Simulation summary

We ran hybrid DFT (HSE06) on NaGaTe2 (space group I-42d) and found that its formation enthalpy is -0.71 eV/atom.
When Sn substituting for In (SnIn) in SrPtAuIn (space group R3m) (on 1 of 8 sublattice sites) is calculated with DFT (PBEsol) (remark: doubtful: the average over energy may be far from the value at the Fermi level itself, and can even change the other way), the D(E) averaged from about 0.4 eV below to about 0.4 eV above E<sub>F</sub> is 0.409 states/eV per atom.
When La<sub>3</sub>VAlS<sub>7</sub> (space group P6<sub>3</sub>) is calculated with DFT-LDA (remark: not the ground state; doubtful: the moment doesn't fit the electron count, so bands are partly filled on this k-mesh), the maximum site-projected spin moment is 2.350 μ_B.
We ran DFT (PBEsol) on Cd substituting for Si in Nb3Si2 (space group P4/mbm) (1 in 12) and found that its substitution energy E<sub>sub</sub> is 2.61 eV.
When neutral Au on the Zn site (AuZn) in Y<sub>2</sub>AuZn (space group P4/mmm) (32-site supercell, all Δμ = 0 relative to the elemental phases) is calculated with MS-PBEl (remark: doubtful: it includes the strain energy of another functional's geometry), the formation enthalpy is -1.14 eV.
We ran hybrid DFT (HSE06) on the (10-10) surface of NbMo<sub>6</sub> (space group R-3) (3.4 Å thin film) and found that its calculated VBM–CBM gap is 0.00 eV.
When neutral La on the Ca site (LaCa) in CaLa<sub>4</sub>Te<sub>5</sub> (space group I4/mmm) (50-atom host supercell) is calculated with MS-PBEl, the D(E) averaged from about 0.4 eV below to about 0.4 eV above E<sub>F</sub> is 0.593 states/eV per atom.
We ran DFT-LDA on Cu<sub>2</sub>TeCl<sub>6</sub> (space group R-3) (remark: doubtful: it includes the strain energy of another functional's geometry) and found that its formation enthalpy is -0.67 eV/atom.
When Al<sub>2</sub>BPAs<sub>2</sub> (space group P3m1) is calculated with r2SCAN-L, the harmonic mean of the directional hole effective masses is 0.271 m0.
When Ta2Ru (space group P4/mmm) is calculated with r2SCAN+SOC, the formation enthalpy is -0.32 eV/atom.
When a neutral vacant Hf site (VHf) (14-fold site) in Hf<sub>2</sub>Zr<sub>2</sub>O (space group P4/mmm) (40-atom host supercell) is calculated with r2SCAN+SOC, the D(E) averaged from about 0.4 eV below to about 0.4 eV above E<sub>F</sub> is 0.773 states/eV per atom.
When Al substituting for Cr (AlCr) in beta-dichromium nitride (space group P-31m) (on 1 of 18 sublattice sites) is calculated with N12, the substitution energy E<sub>sub</sub> is 0.13 eV.
When a film, in (11-20) orientation, of AgCu<sub>2</sub> (approx. thickness: 8 Å, orientation: {211} (parent cubic basis)) is calculated with DFT (PBEsol), the vacuum work function is 4.52 eV.
When AgAuS<sub>2</sub> (space group P2<sub>1</sub>/c) is calculated with DFT (r2SCAN), the lattice constant a is 6.171 angstrom, the lattice parameter b is 8.832 angstrom and the lattice parameter c is 6.443 angstrom.
When KTl<sub>2</sub>F<sub>7</sub> (space group Cmmm) is calculated with DFT-LDA (remark: doubtful: it includes the strain energy of another functional's geometry), the formation enthalpy is -2.21 eV/atom.
When the (101) surface of In<sub>2</sub>AlTe<sub>4</sub> (space group I-42m) (17.0 Å thin film) is calculated with DFT (PBEsol), the D(E) averaged from about 0.2 eV below to about 0.2 eV above E<sub>F</sub> is 0.324 states/eV per atom.
We ran DFT-LDA on Nb substituting for Ga (NbGa) in 2H-gallium(III) phosphide (on 1 of 18 sublattice sites) and found that its calculated ε(lowest unoccupied) − ε(highest occupied) is 0.110 eV.
We ran hybrid DFT (HSE06) on the (100) surface of TiMoSi4 (space group C2/m) (13.5 Å film) and found that its calculated VBM–CBM gap is 0.00 eV.
We ran WC on the (010) surface of AgInSeTe (space group Cc) (4.4 Å film) (remark: doubtful: it includes the strain energy of another functional's geometry) and found that its specific surface energy is 0.31 J m-2.
We ran DFT (PBEsol) on Pt4Co (space group I4/m) and found that its volume is 14.3 Å³ per atom.
When Mg substituting for Cr (MgCr) in β-chromium(III) arsenate (on 1 of 8 sublattice sites) is calculated with OFR2, the calculated largest spacing between adjacent energy levels near the Fermi level is 1.292 eV and the calculated ε(lowest unoccupied) − ε(highest occupied) is 0.000 eV.
When Ta<sub>3</sub>W<sub>4</sub>Mo (space group P4/mmm) is calculated with PET-OMAD-S (machine-learned potential), the volume is 16.3 Å³ per atom.
We ran DFT (PBEsol) on Fe<sub>8</sub>Au (space group C2/m) and found that its volume is 11.9 Å³ per atom.
We ran hybrid DFT (HSE06) on the (10-11) surface of rhombohedral holmium oxyfluoride (6.4 Å thin film) and found that its IP is 8.19 eV.